Simulation summary

| Crystal | Symmetry | Method | Result |
|---|---|---|---|
| MgGa2SnN4 | I-42m | r²SCAN | largest Pockels coefficient 0.37 pm/V; largest n3r 5.02 pm/V; largest n3r over the permittivity along the field 0.50 pm/V |
| Y6ZnGe2S14 | P3 | r²SCAN | largest Pockels coefficient 2.12 pm/V; largest n3r 36.9 pm/V; largest n3r over the permittivity along the field 1.91 pm/V |
| AlSe | P-6m2 | r²SCAN and r²SCAN+rVV10 | largest Pockels coefficient 1.18 pm/V; largest n3r 19.2 pm/V; largest n3r over the permittivity along the field 2.17 pm/V |
| MgSe | R3m | r²SCAN and r²SCAN+rVV10 | largest Pockels coefficient 0.61 pm/V; largest n3r 5.44 pm/V; largest n3r over the permittivity along the field 0.79 pm/V |
| HfSeS | P3m1 | r²SCAN and r²SCAN+rVV10 | largest Pockels coefficient 5.53 pm/V; largest n3r 141 pm/V; largest n3r over the permittivity along the field 5.44 pm/V |
| Y3ScO6 | Cmc21 | r²SCAN | largest Pockels coefficient 4.45 pm/V; largest n3r 38.0 pm/V; largest n3r over the permittivity along the field 2.12 pm/V |
| LaSiO3F | P-62c | r²SCAN | largest Pockels coefficient 1.89 pm/V; largest n3r 10.4 pm/V; largest n3r over the permittivity along the field 0.86 pm/V |
| Bi2OSe2 | Cmc21 | r²SCAN and r²SCAN+rVV10 | largest Pockels coefficient 11.3 pm/V; largest n3r 414 pm/V; largest n3r over the permittivity along the field 13.1 pm/V |
| BaSrTeS | R3m | r²SCAN and r²SCAN+rVV10 | largest Pockels coefficient 0.71 pm/V; largest n3r 8.01 pm/V; largest n3r over the permittivity along the field 0.70 pm/V |
| Ca2MgSb2 | Cmc21 | r²SCAN and r²SCAN+rVV10 | largest Pockels coefficient 2.43 pm/V; largest n3r 69.2 pm/V; largest n3r over the permittivity along the field 3.72 pm/V |
| alpha-quartz SiO2 | P3221 | r²SCAN | largest Pockels coefficient 0.30 pm/V; largest n3r 1.11 pm/V; largest n3r over the permittivity along the field 0.25 pm/V |
| Rb2SnO2 | P212121 | r²SCAN | largest Pockels coefficient 0.64 pm/V; largest n3r 4.31 pm/V; largest n3r over the permittivity along the field 0.63 pm/V |
| Ba2MgP2 | Cmc21 | r²SCAN and r²SCAN+rVV10 | largest Pockels coefficient 4.53 pm/V; largest n3r 99.4 pm/V; largest n3r over the permittivity along the field 6.41 pm/V |
| BaAg2SiSeS3 | P1 | r²SCAN | largest Pockels coefficient 5.26 pm/V; largest n3r 72.4 pm/V; largest n3r over the permittivity along the field 5.69 pm/V |
| MgCdTe2 | Pm | r²SCAN and r²SCAN+rVV10 | largest Pockels coefficient 4.13 pm/V; largest n3r 59.1 pm/V; largest n3r over the permittivity along the field 7.21 pm/V |
| half-Heusler HfIrSb | - | r²SCAN | largest Pockels coefficient 1.77 pm/V; largest n3r 95.5 pm/V; largest n3r over the permittivity along the field 4.76 pm/V; refractive index 3.781 |